PBEsol (partly with r²SCAN force constants) + T-matrix and Boltzmann transport run on zinc-blende GaAs (space group F-43m), Cl on As's site, neutral, Cl relaxed off the site, 1e20 defects/cm³ (remark: the same calculation in r2SCAN missed its lab check; rough, as an atom is too loosely held to be harmonic) finished: LTC at room temperature with the defect modelled solely by its mass difference ΔM = 33.5 W/(m K), κ_lat at room temperature with the defect modeled as a pure force-constant perturbation = 11.8 W/(m K)